Simulation summary

We ran r2SCAN molecular dynamics on the recoil ejection of HfCl4 from the surface of HCl-modified a-HfO$_{2}$ (7.5 HCl per nm² added to the bare surface) (recoil of 4.046 eV along the outward normal given to the entire HfCl$_{4}$ group with the ligands it shares with neighbours, 2 Hf–Cl and 2 Cl–Hf surface bonds, Hf 2.09 Å beneath the top atom, cell area 1.19 nm², 0 K, one trajectory) (remark: may be off, as the trajectory didn't conserve energy well; a learned potential made the glass) and found that its potential energy gain after 34.3 fs is 0.76 eV, its potential energy gain after 74.8 fs is 1.40 eV, its potential energy gain after 125.8 fs is 2.02 eV, its potential energy gain after 188.8 fs is 2.44 eV, its potential energy gain after 272.8 fs is 2.87 eV and its potential energy gain after 397.3 fs is 2.46 eV.
When a C atom (bonded to H and 2 C; C-C 1.39 to 1.41 Å; one of 2 alike) of adsorbed HfCp(NMe2)3 (with a ligand detached from its metal) on bare AlN(10$\bar{1}$0) surface (0.59 nm⁻² coverage) is calculated with r2SCAN ΔSCF on r2SCAN+rVV10 geometries (remark: not checked against measurements; partly dissociated, with a bond stretched by over 18%; at best metastable, as a reacted form is lower), the C 1s CLS (zero at C attached to H, 2 C and Hf in gas-phase Hf(C5H5)(NMe2)3) is -0.59 eV, the initial-state part of the C 1s shift (relative to C bonded to H, 2 C and Hf in gaseous HfCp(NMe2)3) is 0.69 eV and the final-state relaxation contribution to the C 1s core-level shift, referenced to C bonded to H, 2 C and Hf in the free HfCp(NMe2)3 molecule is -1.28 eV.
We ran PBE0-D3(BJ)//ωB97X-D3(BJ) on the electron-induced fragmentation of a free MgH(NiPr$_{2}$) molecule into MgH + NiPr$_{2}$⁺ + 2e⁻ with the ion in a rearranged structure (remark: not checked against measurements) and found that its thermochemical threshold at 0 K is 7.54 eV.
We ran r2SCAN on Cl-for-Co substitution at the B20 CoSi(001)‖bcc-Ta(110) coincidence interface (interfacial solute density of one atom per 1.15 nm², 6:15 surface cells in coincidence at 1°, tantalum layer strained by 2.7% and -3.2%) (remark: this method missed its lab check; an idealized interface, with no sites tried inside the Ta; r2SCAN probably overstates its magnetism; the host has moments that may be an artifact; the interface was relaxed in a higher electronic state; the conductor would break within itself first) and found that its Rice-Wang ΔW$_{sep}$ per solute, solute retained on the cleaved Ta surface (< 0 embrittling) is -4.80 eV and its change in work of separation per area for cleavage that leaves the solute on tantalum is -0.67 J/m2.
We ran HSE06-D3(BJ)//r2SCAN+rVV10 on the ligand transfer O* + POCl3 → O-POCl2* + Cl*, which hands Cl to a top Zn atom (originally bonded to 3 O) on clean (10$\bar{1}$0)-oriented slab of wurtzite ZnO (A = 1.34 nm² per surface cell) (remark: not checked against measurements) and found that its binding energy of the reactant on the surface before reaction (negative if bound) is -1.15 eV and its reaction energy from the separated reactants to the product is -3.67 eV.
When an O vacancy near the interface of orthorhombic Hf$_{0.5}$Zr$_{0.5}$O$_{2}$(100) on amorphous Al$_{2}$O$_{3}$ (site bonded to 1 Hf and 2 Zr, 2.1 Å on the orthorhombic Hf$_{0.5}$Zr$_{0.5}$O$_{2}$ side of interface 2) is calculated with HSE06 (remark: one site in one model; this method missed its lab check), the effective correlation energy U for defect charge q = +1 is 0.37 eV, the effective correlation energy U for defect charge q = 0 is 1.21 eV and the effective correlation energy U for defect charge q = -1 is -0.10 eV.
We ran r2SCAN on vacancy-mediated ruthenium diffusion in cubic rhodium aluminide (space group Pm$\bar{3}$m, #221) (occupying the Rh lattice site, associated with a missing Rh atom) and found that its Bader charge of Ru in the lowest-energy configuration is -2.36 e, its magnetic moment of Ru in the lowest-energy state is 0 μ_B, its ΔV$_{rel}$ (ground state) is -4.6 Å3, its d$_{min}$(Ru-Al) in the lowest-energy configuration is 2.56 Å and its d$_{min}$(Ru-Rh) in the lowest-energy configuration is 2.99 Å.
We ran r2SCAN+rVV10 on the etch step *Y + *OH + HCl(g) → *Y-Cl + H2O(g) (HCl turning OH into H2O; once the site has reacted with 1 HCl) on clean bixbyite-type Y$_{2}$O$_{3}$(111) (1.94 nm² slab model) (remark: charges from the smooth valence density) and found that its Bader effective charge of the reacting O atom at the reaction's saddle point is -1.38 e, its Bader effective charge of the reacting Cl atom at the reaction's saddle point is -0.55 e and its Bader effective charge of the reacting H atom at the reaction's saddle point is 0.44 e.
When the transition state for diffusion of F into the Ni-terminated δ-Ni2Si(100) surface (axes b < a < c, the most weakly bound atom of an adsorbed layer of 5.7 F atoms/nm² (3 per cell), with the others left on the surface, between its most stable site on the surface and that up to 2.15 Å deep) is calculated with rev-vdW-DF2 (remark: the saddle leads to a state with another adatom moved), the height of F relative to the top atomic plane of the clean surface is -1.40 Å, the distance between F and the closest Ni atom is 2.09 Å, the distance between F and the closest Si atom is 2.23 Å, the d(F–F) to the nearest other atom of the adlayer is 3.79 Å and the Bader net atomic charge Q(F) is -0.75 e.
We ran r2SCAN ΔSCF on a $\mathrm{N_{C}}$-$\mathrm{O_{C}}$ pair in 4H-silicon carbide (4H polytype, charge -1, on the C site with 4 Si at 1.89 Å and the C site with 4 Si at 1.88 to 1.90 Å, atom: N with 3 Si at 1.74 to 1.79 Å, part of the defect) (remark: such values missed their lab check) and found that its N 1s BE shift referenced to the nitrogen-on-carbon defect with charge +1 is -2.47 eV, its initial-state component of the N 1s XPS chemical shift, referenced to nitrogen substituting for carbon in the +1 charge state is -2.73 eV and its core-hole screening contribution to the N 1s binding-energy shift with respect to substitutional N_C with charge +1 is 0.26 eV.
When Ni(CO)3 adsorbed on Al/Ni-terminated NiAl(110) precovered with 12.8 Al per nm² (0.94 nm² cell) is calculated with rev-vdW-DF2 (remark: this method missed its lab check on clean surfaces; the surface itself rearranges), the energy of formation from Ni(s), CH$_{4}$(g), H$_{2}$O(g) and H$_{2}$(g) is 5.03 eV and the change in adsorbate binding energy from the clean surface (positive = weakened, negative = strengthened) is 0.49 eV.
When the reaction NH3* → NH2* + H* on Ru(0001) precovered with 3.1 Me-amd per nm² (1.59 nm² cell, Me-amd: N,N'-dimethylacetamidinate) is calculated with RPBE//rev-vdW-DF2 (remark: the clean surface's cell may differ in width), the coverage-induced shift of the transition-state energy from its clean-surface value, both relative to the gas phase is 0.78 eV.
We ran PBEsol on the band of the symmetric Rh-O stretch of OH bonded to three Rh (one mode per cell) at the reacting site after the step H2O → OH* + H* (H2O dissociates at a bond to H) on uncovered (111) face of rhodium (A$_{cell}$ = 1.0 nm²) (remark: the product may have lower forms) and found that its mean length of the bonds involved in the stretch is 2.120 Å.
When an O atom (bonded to 1 Ga and 2 Zn; 3.45 Å from the defect) at an O vacancy (charge 0; the missing O was bonded to 2 Ga and 1 Zn; nearest metals Ga at 1.5 Å, Ga at 1.6 Å, Zn at 2.4 Å, Zn at 3.1 Å and Ga at 3.2 Å) in a-GaZnO (Ga:Zn = 2:1) is calculated with r2SCAN (remark: such values missed their lab check; a learned potential made the glass), the oxygen-17 quadrupolar coupling C_Q is 4.36 MHz and the quadrupolar asymmetry is 0.25.
We ran rev-vdW-DF2 on K single atom + V_S(top) + V_S(bottom), same column, in free-standing 1H-TaS$_{2}$ monolayer (adatom at its binding site) and found that its nearest-neighbor K–S distance is 3.46 Å.
We ran r2SCAN+rVV10 on a single Ti atom adsorbed on clean GaAs(110) (remark: functionals disagree on its spin) and found that its d$_{min}$(adatom–Ga) at the saddle point of the lowest-energy hopping path is 2.51 Å, its h$_{TS}$ of the easiest hop (zero at the clean surface's outermost atom) is 0.13 Å, its q$_{Bader}$ at the saddle point of the easiest hop is 1.15 e and its magnitude of the Hirshfeld atomic spin population N↑ − N↓ of the adatom at the easiest hop's saddle point is 1.71 μ_B.